monoclinic antimony(III) sulfide (P2$_{1}$/m, #11) by r²SCAN+rVV10 (remark: has imaginary modes; without LO-TO splitting) => highest zone-center phonon frequency 337 cm⁻¹
orthorhombic LiSmEu$_{2}$O$_{4}$ (Pnma, #62) by r2SCAN (remark: without LO-TO splitting) => highest zone-center phonon frequency 644 cm⁻¹
orthorhombic SrCaCoF$_{7}$ (Pnma, #62) by r²SCAN+U (remark: without LO-TO splitting) => highest zone-center phonon frequency 573 cm⁻¹
cubic MgCr$_{2}$Se$_{4}$ (Fd-3m, #227) by r2SCAN (remark: without LO-TO splitting) => highest zone-center phonon frequency 296 cm⁻¹